{"formula": "the gas-phase protolysis Ru(dmpd)2 + HCl → Ru(dmpd)Cl + Hdmpd", "case": "Hdmpd: 2,4-dimethyl-1,3-pentadiene, dmpd: 2,4-dimethylpentadienyl", "xc": "transition-state theory with Eckart tunneling on ωB97M-V//ωB97X-D3(BJ)", "remark": "this method missed its lab check on rates", "base-10 logarithm of the limiting high-pressure rate constant k∞ in cm³ molecule⁻¹ s⁻¹ at 100 °C": -19.9, "base-10 logarithm of the limiting high-pressure rate constant k∞ in cm³ molecule⁻¹ s⁻¹ at 200 °C": -18.5, "base-10 logarithm of the limiting high-pressure rate constant k∞ in cm³ molecule⁻¹ s⁻¹ at 300 °C": -17.5, "base-10 logarithm of the limiting high-pressure rate constant k∞ in cm³ molecule⁻¹ s⁻¹ at 400 °C": -16.9}
{"formula": "gas-phase reaction Si(OCH3)3(CH2CH2CH3) + Si(CH3)(OSiH3)3 → Si(CH3)(OCH3)2(CH2CH2CH3) + Si(OCH3)(OSiH3)3", "case": "second reactant: a molecular model of a methyl; surface modeled: a low-k organosilicate", "xc": "transition-state theory with Eckart tunneling on PW6B95-D3(BJ)//ωB97X-D3(BJ)", "remark": "not checked against measurements", "base-10 logarithm of the limiting high-pressure rate constant k∞ in cm³ molecule⁻¹ s⁻¹ at 100 °C": -47.0, "base-10 logarithm of the limiting high-pressure rate constant k∞ in cm³ molecule⁻¹ s⁻¹ at 200 °C": -41.0, "base-10 logarithm of the limiting high-pressure rate constant k∞ in cm³ molecule⁻¹ s⁻¹ at 300 °C": -37.0, "base-10 logarithm of the limiting high-pressure rate constant k∞ in cm³ molecule⁻¹ s⁻¹ at 400 °C": -34.2}
{"formula": "the gas-phase reaction HfCp2Cl2 + Si(OH)2(OSiH3)2 → Hf(OSi(OH)(OSiH3)2)CpCl2 + CpH", "case": "second reactant: a molecular model of a geminal silanol; surface modeled: silica", "xc": "transition-state theory with Eckart tunneling on r2SCAN-D4//ωB97X-D3(BJ)", "remark": "not checked against measurements", "base-10 logarithm of the limiting high-pressure rate constant k∞ in cm³ molecule⁻¹ s⁻¹ at 100 °C": -20.8, "base-10 logarithm of the limiting high-pressure rate constant k∞ in cm³ molecule⁻¹ s⁻¹ at 200 °C": -20.2, "base-10 logarithm of the limiting high-pressure rate constant k∞ in cm³ molecule⁻¹ s⁻¹ at 300 °C": -19.8, "base-10 logarithm of the limiting high-pressure rate constant k∞ in cm³ molecule⁻¹ s⁻¹ at 400 °C": -19.4}
{"formula": "the gas-phase abstraction Al(CH3CH(CH3)O)(CH3)2 + OH → Al(CH3CH(CH3)O)(CH2)(CH3) + H2O", "xc": "transition-state theory with Eckart tunneling on PBE0-D3(BJ)//ωB97X-D3(BJ)", "remark": "in ωB97M-V at 300 °C it's limited by collisions, so only an upper bound; overstated, as the saddle lies below the reactants; the pair may be trapped as a complex", "base-10 logarithm of the limiting high-pressure rate constant k∞ in cm³ molecule⁻¹ s⁻¹ at 100 °C": -9.2, "base-10 logarithm of the limiting high-pressure rate constant k∞ in cm³ molecule⁻¹ s⁻¹ at 200 °C": -9.2, "base-10 logarithm of the limiting high-pressure rate constant k∞ in cm³ molecule⁻¹ s⁻¹ at 300 °C": -9.1, "base-10 logarithm of the limiting high-pressure rate constant k∞ in cm³ molecule⁻¹ s⁻¹ at 400 °C": -9.1}
{"formula": "the gas-phase protolysis MoH2Cp2 + HCOOH → MoH2(HCOO)Cp + CpH", "xc": "transition-state theory with Eckart tunneling on r2SCAN-D4//ωB97X-D3(BJ)", "remark": "the same calculation in ωB97M-V missed its lab check on rates; needs a change of spin, so may be far slower", "base-10 logarithm of the bimolecular rate constant in cm³ molecule⁻¹ s⁻¹ for the singlet path at 100 °C in the high-pressure limit": -31.7, "base-10 logarithm of the bimolecular rate constant in cm³ molecule⁻¹ s⁻¹ for the singlet path at 200 °C in the high-pressure limit": -28.0, "base-10 logarithm of the bimolecular rate constant in cm³ molecule⁻¹ s⁻¹ for the singlet path at 300 °C in the high-pressure limit": -25.6, "base-10 logarithm of the bimolecular rate constant in cm³ molecule⁻¹ s⁻¹ for the singlet path at 400 °C in the high-pressure limit": -23.9}
{"formula": "gas-phase reaction MoF6 + SiH(NH2)3 → MoHF5 + SiF(NH2)3", "case": "second reactant: a molecular model of a hydride on nitride; surface modeled: silicon nitride", "xc": "transition-state theory with Eckart tunneling on r2SCAN-D4//ωB97X-D3(BJ)", "remark": "not checked against measurements", "base-10 logarithm of the limiting high-pressure rate constant k∞ in cm³ molecule⁻¹ s⁻¹ at 100 °C": -18.1, "base-10 logarithm of the limiting high-pressure rate constant k∞ in cm³ molecule⁻¹ s⁻¹ at 200 °C": -17.4, "base-10 logarithm of the limiting high-pressure rate constant k∞ in cm³ molecule⁻¹ s⁻¹ at 300 °C": -16.9, "base-10 logarithm of the limiting high-pressure rate constant k∞ in cm³ molecule⁻¹ s⁻¹ at 400 °C": -16.5}
{"formula": "gas-phase oxidative addition Rh(C2H4)(acac) + CH3CH2I → Rh(C2H4)(C2H5)(acac)I", "case": "acac: acetylacetonate", "xc": "transition-state theory with Eckart tunneling on r2SCAN-D4//ωB97X-D3(BJ)", "remark": "the same calculation in ωB97M-V missed its lab check on rates; overstated, as the saddle lies below the reactants; may be far slower at low pressure; backside and radical paths weren't searched", "base-10 logarithm of the limiting high-pressure rate constant k∞ in cm³ molecule⁻¹ s⁻¹ at 100 °C": -9.7, "base-10 logarithm of the limiting high-pressure rate constant k∞ in cm³ molecule⁻¹ s⁻¹ at 200 °C": -10.3, "base-10 logarithm of the limiting high-pressure rate constant k∞ in cm³ molecule⁻¹ s⁻¹ at 300 °C": -11.2, "base-10 logarithm of the limiting high-pressure rate constant k∞ in cm³ molecule⁻¹ s⁻¹ at 400 °C": -11.8}
{"formula": "gas-phase formation of Pt(SiH3)Cl(CO)2 and HCl from PtCl2(CO)2 and SiH4 by silylation", "xc": "transition-state theory with Eckart tunneling on CCSD(T)//ωB97X-D3(BJ)", "remark": "not checked against measurements; its basis overbinds saddles with such heavy atoms, so the barrier is probably too low", "base-10 logarithm of the limiting high-pressure rate constant k∞ in cm³ molecule⁻¹ s⁻¹ at 100 °C": -28.4, "base-10 logarithm of the limiting high-pressure rate constant k∞ in cm³ molecule⁻¹ s⁻¹ at 200 °C": -25.1, "base-10 logarithm of the limiting high-pressure rate constant k∞ in cm³ molecule⁻¹ s⁻¹ at 300 °C": -23.0, "base-10 logarithm of the limiting high-pressure rate constant k∞ in cm³ molecule⁻¹ s⁻¹ at 400 °C": -21.4}
{"formula": "gas-phase oxidative addition Pt(acac)2 + Si2H6 → Pt(SiH3)2(acac)2", "case": "acac: acetylacetonate", "xc": "transition-state theory with Eckart tunneling on r2SCAN-D4//ωB97X-D3(BJ)", "remark": "the same calculation in ωB97M-V missed its lab check on rates; may be far slower at low pressure", "base-10 logarithm of the limiting high-pressure rate constant k∞ in cm³ molecule⁻¹ s⁻¹ at 100 °C": -27.3, "base-10 logarithm of the limiting high-pressure rate constant k∞ in cm³ molecule⁻¹ s⁻¹ at 200 °C": -24.5, "base-10 logarithm of the limiting high-pressure rate constant k∞ in cm³ molecule⁻¹ s⁻¹ at 300 °C": -22.7, "base-10 logarithm of the limiting high-pressure rate constant k∞ in cm³ molecule⁻¹ s⁻¹ at 400 °C": -21.4}
{"formula": "the gas-phase abstraction ZnCl2 + SiCl3 → ZnCl + SiCl4", "xc": "transition-state theory with Eckart tunneling on PW6B95-D3(BJ)//ωB97X-D3(BJ)", "base-10 logarithm of the limiting high-pressure rate constant k∞ in cm³ molecule⁻¹ s⁻¹ at 100 °C": -15.2, "base-10 logarithm of the limiting high-pressure rate constant k∞ in cm³ molecule⁻¹ s⁻¹ at 200 °C": -14.9, "base-10 logarithm of the limiting high-pressure rate constant k∞ in cm³ molecule⁻¹ s⁻¹ at 300 °C": -14.7, "base-10 logarithm of the limiting high-pressure rate constant k∞ in cm³ molecule⁻¹ s⁻¹ at 400 °C": -14.5}
{"formula": "bimolecular gas-phase abstraction step CH3 + In(CH3)3 → CH4 + In(CH2)(CH3)2", "xc": "transition-state theory with Eckart tunneling on PBE0-D3(BJ)//ωB97X-D3(BJ)", "base-10 logarithm of the limiting high-pressure rate constant k∞ in cm³ molecule⁻¹ s⁻¹ at 100 °C": -17.2, "base-10 logarithm of the limiting high-pressure rate constant k∞ in cm³ molecule⁻¹ s⁻¹ at 200 °C": -16.5, "base-10 logarithm of the limiting high-pressure rate constant k∞ in cm³ molecule⁻¹ s⁻¹ at 300 °C": -15.9, "base-10 logarithm of the limiting high-pressure rate constant k∞ in cm³ molecule⁻¹ s⁻¹ at 400 °C": -15.4}
{"formula": "gas-phase protolysis Ir(MeCp)(chd) + N2H4 → Ir(NH2NH)(chd) + MeCpH", "case": "MeCpH: 1-methylcyclopentadiene, chd: 1,3-cyclohexadiene", "xc": "transition-state theory with Eckart tunneling on PW6B95-D3(BJ)//ωB97X-D3(BJ)", "remark": "the same calculation in ωB97M-V missed its lab check on rates", "base-10 logarithm of the limiting high-pressure rate constant k∞ in cm³ molecule⁻¹ s⁻¹ at 100 °C": -38.0, "base-10 logarithm of the limiting high-pressure rate constant k∞ in cm³ molecule⁻¹ s⁻¹ at 200 °C": -33.2, "base-10 logarithm of the limiting high-pressure rate constant k∞ in cm³ molecule⁻¹ s⁻¹ at 300 °C": -30.1, "base-10 logarithm of the limiting high-pressure rate constant k∞ in cm³ molecule⁻¹ s⁻¹ at 400 °C": -27.8}
{"formula": "the gas-phase reaction MoOF4 + SiH3NHSiH3 → MoO(N(SiH3)2)F3 + HF", "case": "second reactant: a molecular model of an imide bridge; surface modeled: silicon nitride", "xc": "transition-state theory with Eckart tunneling on PW6B95-D3(BJ)//ωB97X-D3(BJ) (ωB97X-V for some structures)", "remark": "not checked against measurements", "base-10 logarithm of the limiting high-pressure rate constant k∞ in cm³ molecule⁻¹ s⁻¹ at 100 °C": -22.0, "base-10 logarithm of the limiting high-pressure rate constant k∞ in cm³ molecule⁻¹ s⁻¹ at 200 °C": -20.6, "base-10 logarithm of the limiting high-pressure rate constant k∞ in cm³ molecule⁻¹ s⁻¹ at 300 °C": -19.7, "base-10 logarithm of the limiting high-pressure rate constant k∞ in cm³ molecule⁻¹ s⁻¹ at 400 °C": -18.9}
{"formula": "gas-phase formation of CH3N(CH3)SiH2SiH3 and H2 from SiH3N(CH3)2 and SiH4 by silylation", "xc": "transition-state theory with Eckart tunneling on ωB97M-V//ωB97X-D3(BJ)", "remark": "not checked against measurements", "base-10 logarithm of the limiting high-pressure rate constant k∞ in cm³ molecule⁻¹ s⁻¹ at 100 °C": -46.3, "base-10 logarithm of the limiting high-pressure rate constant k∞ in cm³ molecule⁻¹ s⁻¹ at 200 °C": -39.5, "base-10 logarithm of the limiting high-pressure rate constant k∞ in cm³ molecule⁻¹ s⁻¹ at 300 °C": -35.0, "base-10 logarithm of the limiting high-pressure rate constant k∞ in cm³ molecule⁻¹ s⁻¹ at 400 °C": -31.8}
{"formula": "Cu + SiH3Cl product channel of the gas-phase CuCl + SiH3 reaction", "xc": "transition-state theory with Eckart tunneling on ωB97M-V//ωB97X-D3(BJ)", "remark": "not checked against measurements; in ωB97M-V at 300 °C it's limited by collisions, so only an upper bound; overstated, as the saddle lies below the reactants", "base-10 logarithm of the limiting high-pressure rate constant k∞ in cm³ molecule⁻¹ s⁻¹ at 100 °C": -9.3, "base-10 logarithm of the limiting high-pressure rate constant k∞ in cm³ molecule⁻¹ s⁻¹ at 200 °C": -9.3, "base-10 logarithm of the limiting high-pressure rate constant k∞ in cm³ molecule⁻¹ s⁻¹ at 300 °C": -9.3, "base-10 logarithm of the limiting high-pressure rate constant k∞ in cm³ molecule⁻¹ s⁻¹ at 400 °C": -9.2}
{"formula": "gas-phase abstraction MoH2Cp2 + NH2 → MoHCp2 + NH3", "xc": "transition-state theory with Eckart tunneling on PBE0-D3(BJ)//ωB97X-D3(BJ)", "remark": "not checked against measurements; overstated, as the saddle lies below the reactants", "base-10 logarithm of the limiting high-pressure rate constant k∞ in cm³ molecule⁻¹ s⁻¹ at 100 °C": -10.9, "base-10 logarithm of the limiting high-pressure rate constant k∞ in cm³ molecule⁻¹ s⁻¹ at 200 °C": -11.2, "base-10 logarithm of the limiting high-pressure rate constant k∞ in cm³ molecule⁻¹ s⁻¹ at 300 °C": -11.4, "base-10 logarithm of the limiting high-pressure rate constant k∞ in cm³ molecule⁻¹ s⁻¹ at 400 °C": -11.5}
{"formula": "the gas-phase reaction Hf(CH3)2Cp2 + cyclo[NHSiH2NHSiH2] → Hf(cyclo[NSiH2NHSiH2])(CH3)2Cp + CpH", "case": "second reactant: a molecular model of a silazane ring of two Si; surface modeled: silicon nitride", "xc": "transition-state theory with Eckart tunneling on r2SCAN-D4//ωB97X-D3(BJ)", "remark": "not checked against measurements; a structure keeps a stray imaginary mode", "base-10 logarithm of the limiting high-pressure rate constant k∞ in cm³ molecule⁻¹ s⁻¹ at 100 °C": -30.3, "base-10 logarithm of the limiting high-pressure rate constant k∞ in cm³ molecule⁻¹ s⁻¹ at 200 °C": -27.2, "base-10 logarithm of the limiting high-pressure rate constant k∞ in cm³ molecule⁻¹ s⁻¹ at 300 °C": -25.2, "base-10 logarithm of the limiting high-pressure rate constant k∞ in cm³ molecule⁻¹ s⁻¹ at 400 °C": -23.7}
{"formula": "the gas-phase protolysis MoH2Cp2 + HI → MoHCp2I + H2", "xc": "transition-state theory with Eckart tunneling on ωB97M-V//ωB97X-D3(BJ)", "remark": "this method missed its lab check on rates", "base-10 logarithm of the limiting high-pressure rate constant k∞ in cm³ molecule⁻¹ s⁻¹ at 100 °C": -23.5, "base-10 logarithm of the limiting high-pressure rate constant k∞ in cm³ molecule⁻¹ s⁻¹ at 200 °C": -21.2, "base-10 logarithm of the limiting high-pressure rate constant k∞ in cm³ molecule⁻¹ s⁻¹ at 300 °C": -19.8, "base-10 logarithm of the limiting high-pressure rate constant k∞ in cm³ molecule⁻¹ s⁻¹ at 400 °C": -18.7}
{"formula": "gas-phase abstraction Ru(CH2CHCHCH2)(PhEt) + H → Ru(cyclo[C(CH2CH2)CHCHCHCHCH])(CH2CHCHCH2) + H2", "case": "PhEt: ethylbenzene", "xc": "transition-state theory with Eckart tunneling on PW6B95-D3(BJ)//ωB97X-D3(BJ)", "remark": "not checked against measurements", "base-10 logarithm of the limiting high-pressure rate constant k∞ in cm³ molecule⁻¹ s⁻¹ at 100 °C": -15.2, "base-10 logarithm of the limiting high-pressure rate constant k∞ in cm³ molecule⁻¹ s⁻¹ at 200 °C": -14.4, "base-10 logarithm of the limiting high-pressure rate constant k∞ in cm³ molecule⁻¹ s⁻¹ at 300 °C": -13.8, "base-10 logarithm of the limiting high-pressure rate constant k∞ in cm³ molecule⁻¹ s⁻¹ at 400 °C": -13.3}
{"formula": "the gas-phase oxidative addition CuCl + H2 → CuH2Cl", "xc": "transition-state theory with Eckart tunneling on ωB97M-V//ωB97X-D3(BJ)", "remark": "this method missed its lab check on rates; needs a change of spin, so may be far slower; may be far slower at low pressure; a path in another spin may be far faster", "log10 of the triplet-channel high-pressure limiting rate coefficient in cm³ molecule⁻¹ s⁻¹ at 100 °C": -56.8, "log10 of the triplet-channel high-pressure limiting rate coefficient in cm³ molecule⁻¹ s⁻¹ at 200 °C": -47.0, "log10 of the triplet-channel high-pressure limiting rate coefficient in cm³ molecule⁻¹ s⁻¹ at 300 °C": -40.5, "log10 of the triplet-channel high-pressure limiting rate coefficient in cm³ molecule⁻¹ s⁻¹ at 400 °C": -35.9}
{"formula": "the gas-phase addition MoOCl4 + H2 → MoH(OH)Cl4", "xc": "transition-state theory with Eckart tunneling on PW6B95-D3(BJ)//ωB97X-D3(BJ)", "remark": "not checked against measurements; may be far slower at low pressure", "base-10 logarithm of the limiting high-pressure rate constant k∞ in cm³ molecule⁻¹ s⁻¹ at 100 °C": -40.8, "base-10 logarithm of the limiting high-pressure rate constant k∞ in cm³ molecule⁻¹ s⁻¹ at 200 °C": -35.2, "base-10 logarithm of the limiting high-pressure rate constant k∞ in cm³ molecule⁻¹ s⁻¹ at 300 °C": -31.2, "base-10 logarithm of the limiting high-pressure rate constant k∞ in cm³ molecule⁻¹ s⁻¹ at 400 °C": -28.4}
{"formula": "the gas-phase protolysis In(CH3)3 + N2H4 → In(NH2NH)(CH3)2 + CH4", "xc": "transition-state theory with Eckart tunneling on ωB97M-V//ωB97X-D3(BJ)", "remark": "this method missed its lab check on rates", "base-10 logarithm of the limiting high-pressure rate constant k∞ in cm³ molecule⁻¹ s⁻¹ at 100 °C": -23.5, "base-10 logarithm of the limiting high-pressure rate constant k∞ in cm³ molecule⁻¹ s⁻¹ at 200 °C": -21.7, "base-10 logarithm of the limiting high-pressure rate constant k∞ in cm³ molecule⁻¹ s⁻¹ at 300 °C": -20.4, "base-10 logarithm of the limiting high-pressure rate constant k∞ in cm³ molecule⁻¹ s⁻¹ at 400 °C": -19.4}
{"formula": "the gas-phase reaction TiCl4 + Si(CH3)(OSiH3)3 → Ti(CH3)Cl3 + SiCl(OSiH3)3", "case": "second reactant: a molecular model of a methyl; surface modeled: a low-k organosilicate", "xc": "transition-state theory with Eckart tunneling on ωB97M-V//ωB97X-D3(BJ)", "remark": "not checked against measurements; another of the model's groups binds in the highest saddle, which may lie too low", "base-10 logarithm of the limiting high-pressure rate constant k∞ in cm³ molecule⁻¹ s⁻¹ at 100 °C": -39.7, "base-10 logarithm of the limiting high-pressure rate constant k∞ in cm³ molecule⁻¹ s⁻¹ at 200 °C": -34.8, "base-10 logarithm of the limiting high-pressure rate constant k∞ in cm³ molecule⁻¹ s⁻¹ at 300 °C": -31.6, "base-10 logarithm of the limiting high-pressure rate constant k∞ in cm³ molecule⁻¹ s⁻¹ at 400 °C": -29.3}
{"formula": "gas-phase reaction Si(CH3)3(OCH3) + cyclo[OSiH2OSiH2OSiH2] → Si(CH3)3(OSiH2OSiH2OSiH2OCH3)", "case": "second reactant: a molecular model of a siloxane ring of three Si; surface modeled: silica", "xc": "transition-state theory with Eckart tunneling on PBE0-D3(BJ)//ωB97X-D3(BJ)", "remark": "not checked against measurements", "base-10 logarithm of the limiting high-pressure rate constant k∞ in cm³ molecule⁻¹ s⁻¹ at 100 °C": -29.8, "base-10 logarithm of the limiting high-pressure rate constant k∞ in cm³ molecule⁻¹ s⁻¹ at 200 °C": -27.0, "base-10 logarithm of the limiting high-pressure rate constant k∞ in cm³ molecule⁻¹ s⁻¹ at 300 °C": -25.0, "base-10 logarithm of the limiting high-pressure rate constant k∞ in cm³ molecule⁻¹ s⁻¹ at 400 °C": -23.7}